DFT results

According to GGA-PBEsol, the Sc4Au3In(11-20) surface [R-3m] (9.6 Å thick) has a surface energy σ of 1.18 J/m2.
At the LDA level, the SnTaNbO6(010) surface [Cm] (7.7 Å thick) (remark: doubtful: it includes the strain energy of another functional's geometry) shows a surface energy σ of 0.83 J/m2.
According to HSEsol, the (10-10) surface of NiWP2 [P63/mmc] (14.4 Å film) (remark: doubtful: it includes the strain energy of another functional's geometry) has a surface energy σ of 2.18 J/m2.
According to LDA, the CaHgBr2(11-20) surface [R-3m] (10.4 Å thick) has a surface energy σ of 0.25 J/m2.
At the PET-OMat-S (machine-learned potential) level, the (11-20) surface of CoNiCu4 [P3m1] (7.5 Å film) shows a surface energy σ of 1.93 J/m2.
According to MEAM (force field), the (110) surface of Mn3Fe4 [C2/m] (11.4 Å film) has a surface energy σ of 2.05 J/m2.
At the HSE level, the (11-20) surface of 2H-YCuO2 [P63/mmc] (5.3 Å film) shows a surface energy σ of 1.12 J/m2.
According to r2SCAN+SOC, the Ta3Si(100) surface [I-4] (10.2 Å thick) (remark: doubtful: it includes the strain energy of another functional's geometry) has a surface energy σ of 2.93 J/m2.
At the MACE-MPA-0 (machine-learned potential) level, the (101) surface of IrNi5Zn4 [P4/mmm] (7.8 Å film) shows a surface energy σ of 1.82 J/m2.
According to GGA-PBEsol, the Ta4Nb(001) surface [I4/m] (6.6 Å thick) has a surface energy σ of 3.02 J/m2.
According to HSE, the Ba4Bi2S(001) surface [C2/m] (8.4 Å thick) has a surface energy σ of 0.38 J/m2.
According to SevenNet-l3i5 (machine-learned potential), the (001) surface of In8Sn [I4/mmm] (5.0 Å film) has a surface energy σ of 0.27 J/m2.
According to LDA, the Mg2Pt(101) surface [I4/mcm] (18.9 Å thick) (remark: doubtful: it includes the strain energy of another functional's geometry) has a surface energy σ of 1.31 J/m2.
According to r²SCAN, the (101) surface of La2SbO2 [I4/mmm] (3.8 Å film) (remark: doubtful: the cells may differ in a second way, such as a distortion that only some of them made, so their differences needn't come from the stated change) has a surface energy σ of 0.79 J/m2.
According to HSE, the (100) surface of ScPd6Ga2 [C2/m] (7.6 Å film) (remark: doubtful: it includes the strain energy of another functional's geometry) has a surface energy σ of 1.44 J/m2.
At the r²SCAN level, the Sc2Ag3(110) surface [I4/mmm] (4.9 Å thick) shows a surface energy σ of 1.17 J/m2.